Calculated properties

## an isolated pair of neutral P and Y atoms, lowest electronic state found, spin-unrestricted
scalar-relativistic LDA results
remark: unlike r2SCAN's
N_α − N_β at R = 1.3 Å: 0.00
N_α − N_β at R = 1.4 Å: 0.00

## dititanium nitride (P4₂/mnm, tetragonal), H bound to the N vacancy, H adjacent to 6 Ti, relative to the defect-free crystal and gas-phase H₂, pure N as reservoir for the removed N
RPBE on rescaled r²SCAN geometries results
remark: not checked against measurements
heat of solution without zero-point correction: 3.13 eV
energy of solution corrected for zero-point vibrations using r2SCAN frequencies: 3.16 eV

## SiF4 adsorbed on Mo(321) precovered with 16.2 Si per nm², 1.11 nm² cell
rev-vdW-DF2 results
remark: this method missed its lab check on clean surfaces
E_ads (negative if bound): -0.24 eV
change in adsorption energy relative to the clean surface (positive = weaker binding): 0.03 eV

## amorphous HfO₂ surface with an OH density of 6.7 nm⁻², reaction O-[C3H9Si]* + Hf(MeCp)2Me2 → O-Hf(MeCp)2Me* + [C3H9Si]Me (Hf(MeCp)2Me2 = dimethylbis(methylcyclopentadienyl)hafnium) at a full inhibitor layer of (dimethylamino)trimethylsilane (bound by SiMe3(NMe2) + H* → SiC3H9* + C2H7N; 2.5 per nm²), less one molecule per cell,, 1.19 nm² surface unit cell, gas-phase pressure of 10 Pa
transition-state theory on HSE06-D3(BJ)//r²SCAN+rVV10 results
remark: not checked against measurements; a higher saddle may lie on the way; an unconfirmed saddle; one patch of a glass that a learned potential made; with estimated vibrations
log10 of the rate constant from the adsorbed state in s⁻¹ at 250 °C: -22.3

## wet-etch step in which aqueous HF₂⁻ breaks the Si-Ge bond of the SiGe cluster model SiH₃-GeH₃, 1 M etchant, 3 more waters treated explicitly, associative channel
PBE0-D3(BJ)/SMD//B3LYP-D4 results
remark: this method missed its lab check; ωB97M-V's barriers for Ge and SiGe are far above those from measured etch rates
Gibbs free energy barrier at 25 °C (largest rise from the reactants or any preceding minimum): 84.6 kJ mol⁻¹
log10 of the pseudo-first-order Eyring rate constant per bond in s⁻¹ at 25 °C and 1 mol/L etchant: -2.0

## reaction Ru(chd)(CO)* → Ru(chd)* + CO* on Al-terminated RuAl(100), chd: 1,3-cyclohexadiene
RPBE//rev-vdW-DF2 results
remark: this method puts whole depositions too far uphill
surface reaction energy ΔE, each adsorbate in its own cell: 0.94 eV

## amorphous oxide with a metal composition of In:Ga:Zn = 2:1:1, Zn atom (bonded to 5 O at 2.01 to 2.34 Å), sample 4, generated by quenching, no defect introduced
r2SCAN results
remark: such values missed their lab check; a learned potential made the glass
⁶⁷Zn quadrupolar coupling constant C_Q: 4.9 MHz
asymmetry parameter of the nuclear quadrupole interaction: 0.40

## 4H-SiC(0001) with a full monolayer of hydrogen atop the surface silicon atoms, O atom (in OH; bonded to H, and to Si of the surface; donating an H bond to O) of reacted O2 (split into 2 × OH (with H from the slab, on Si)), coverage 1.02 × 10¹⁴ cm⁻²
r²SCAN ΔSCF on r²SCAN+rVV10 geometries results
remark: other products may be lower
O 1s XPS peak position on a binding-energy scale zeroed at the adsorbate-free surface's vacuum level and calibrated with one measured line: 537.01 eV

## F⁻ attack on a Si(GeH₃)(OH)₂-GeH₃ cluster representing SiGe with Si–Ge bond rupture in aqueous medium, 1 M etchant, 3 more waters treated explicitly, associative channel
PBE0-D3(BJ)/SMD//B3LYP-D4 results
remark: this method missed its lab check; the change with temperature is unreliable; ωB97M-V's barriers for Ge and SiGe are far above those from measured etch rates
log10 of the pseudo-first-order Eyring rate constant per bond in s⁻¹ at 80 °C and 1 mol/L etchant: 4.2

## OH-terminated α-cristobalite SiO₂(101) bearing 4.9 single Si–OH groups per square nanometer, C atom (in C16H36MgN4; bonded to 3 H and C; C-C 1.52 Å; one of 8 alike) of reacted bis(N,N'-diisopropylacetamidinato)magnesium (turned into C16H36MgN4 (with H2 from the slab, on O)), coverage 0.61 × 10¹⁴ cm⁻²
PBEsol ΔSCF on r²SCAN+rVV10 geometries results
remark: not checked against measurements; other products may be lower
core-level C 1s binding-energy shift (relative to C bonded to 3 H and C in gaseous Mg(iPr-amd)2, 1.53 Å from its heavy neighbour): 0.44 eV

## SiH3(NMe2) adsorbed on bare Si(100), with buckled dimers (p(2×2)), non-dissociative adsorption, θ = 0.85 nm⁻²
r²SCAN+rVV10 in VASP results
remark: this method missed its lab check; at best metastable, as a reacted form is lower in r2SCAN+rVV10
adsorption energy E_ads (negative = exothermic): -1.82 eV

## BPSG with an atomic ratio B:P:Si = 3:2:14 (modeled as Si₂₈B₆P₄O₇₅), reaction B-O + HCl → B-Cl + H-O of one molecule with one B-O bond, at a representative 1.38 Å B–O bond, attacked B coordinated by 3 O, leaving O by 1 B and 1 P, B–O–P angle 142°
r²SCAN on r²SCAN+rVV10 geometries results
remark: barely checked against measurements; the glass is a bond-switching model; probably about 0.2 eV too low, to judge by coupled cluster on molecules
E_TS (vs. free gas + empty glass): 1.72 eV
activation energy relative to the molecule's lowest-energy state next to the bond: 1.64 eV

## rutile SnO2 (P42/mnm), interstitial As
r2SCAN results
shortest As–O separation, defect charge +5: 1.79 Å

## wet-etch step in which aqueous OH⁻ breaks the Ge-Te bond of the GeTe cluster model GeH₂(OH)-TeGeH₃, direct reaction in 1 M etchant without forming an adduct, 3 extra explicit solvent waters
ωB97M-V/SMD//B3LYP-D4 results
remark: this method missed its lab check
Gibbs free energy barrier at 25 °C (largest rise from the reactants or any preceding minimum): 47.2 kJ mol⁻¹
log10 of the pseudo-first-order Eyring rate constant per bond in s⁻¹ at 25 °C and 1 mol/L etchant: 4.5
common logarithm of the per-bond second-order rate constant k_2 in L mol⁻¹ s⁻¹ (Eyring theory, 25 °C, infinite dilution): 4.5

## the aqueous equilibrium [Ru(C6H4O2)(H2O)4]⁺ ⇌ [Ru(C6H4O2)(OH)(H2O)3] + H⁺, ligand, in any protonation state: catecholate
ωB97M-V/C-PCM//B3LYP-D4 with no outer waters and a literature proton hydration energy results
remark: the same calculation in ωB97M-V/SMD missed its lab check
pKa (25 °C): -0.4

## amorphous Al₂O₃ surface with an OH density of 7.2 nm⁻², Mo(CO)6 adsorbed on a full inhibitor layer of 1-octanethiol (bound by OctSH + OH* → C8H17S* + H2O; 4.5 per nm²), less one molecule per cell,, 1.11 nm² periodic slab model
transition-state theory on r²SCAN+rVV10 results
remark: not checked against measurements; one patch of a glass that a learned potential made; the slab has a lower form; with estimated vibrations
molecular desorption activation energy from the local Arrhenius slope at 250 °C: 0.37 eV
log10 of the pre-exponential for desorption of the adsorbed molecule without reaction, in s⁻¹, at 250 °C: 16.4
lg(k_des/s⁻¹), molecular desorption, T = 150 °C: 12.0
lg(k_des/s⁻¹), molecular desorption, T = 250 °C: 12.9

## zinc-blende boron nitride, P substituting for N (P_N)
HSE06 results
highest stable charge state: 1 e
lowest stable charge state: 0.00 e

## reaction 16/3 CuAl2(s) + [CuCl]4(g) → 4/3 AlCl3(s) + 28/3 CuAl(s)
r²SCAN+rVV10//rev-vdW-DF2 results
remark: this method missed its lab check, putting depositions too far uphill
ZPE-uncorrected reaction energy (electronic energies only): -8.86 eV
Δ_rG at 200 °C, p_i = 1 bar for every gas: -7.38 eV
Δ_rG at 300 °C, p_i = 1 bar for every gas: -7.09 eV
Δ_rG at 400 °C, p_i = 1 bar for every gas: -6.79 eV

## Ru(0001), with a quarter layer of O in hcp hollows (2×2), C atom (bonded to 3 H and C; one of 2 alike) of intact adsorbed acetone, coverage 0.99 per nm²
PBEsol ΔSCF on r²SCAN+rVV10 geometries results
remark: not checked against measurements
core-level C 1s binding-energy shift (relative to C bonded to 3 H and C in gaseous acetone, after adding the adsorbate-free surface's work function): -0.96 eV

## neutral Ti atom interacting with a neutral Ge atom in vacuum, lowest electronic state found, relative to the separated-atom limit
scalar-relativistic PBE0 results
remark: not checked against measurements
interaction energy at a separation of 2 Å: -0.684 eV
interaction energy at a separation of 2.2 Å: -1.692 eV

## B-doped wurtzite Al₀.₆₇Sc₀.₃₃N with B on 8.33% of cation sites, (0001) film, equibiaxial strain +2%, one SQS realization, cell contents Al₂₈Sc₁₆B₄N₄₈
r²SCAN+rVV10 results
mean in-plane Born effective charge of N (plane normal to c): -2.77 e
mean Z*_zz of N (z ∥ c): -3.01 e

## W_Ti in Al₃Ti(110) (Al-terminated, site depth 4.0 Å)
r²SCAN+rVV10 on rescaled rev-vdW-DF2 geometries results
remark: the same calculation in rev-vdW-DF2 missed its lab check on pure metals
substitution energy of W for Ti relative to bulk W and bulk Ti: 0.68 eV

## AuLaSb₂ (P4/nmm, tetragonal), crystal structure from r2SCAN
LAK results
remark: without dispersion, so weakly bound layers or chains may lie too far apart
ρ₀λ product along a (constant mean free path approximation): 18.1 ×10⁻¹⁶ Ω m²
c-axis ρ₀λ figure of merit in the constant-mean-free-path approximation: 169 ×10⁻¹⁶ Ω m²
ρ·λ (constant-MFP model, with ρ taken as 3/Tr σ): 25.7 ×10⁻¹⁶ Ω m²

## production of NSi₂H₆⁻ plus SnCl₃ by dissociative attachment of a free electron to vapor-phase SnCl₃(NSi₂H₆)
ωB97M-V//ωB97X-D3(BJ) results
remark: not checked against measurements
thermodynamic threshold (T = 0 K): 0.34 eV